Calculated properties

compound	system	method	remark	E_seg relative to a substitutional site in bulk NiAl (negative if bound) [eV]
substitutional Ni on the Al site at the Σ3 (112)[1-10] symmetric tilt grain boundary of CsCl-type NiAl	substituting on the most open Al site, one antisite atom per 0.80 nm²	r2SCAN	not checked against measurements	0.14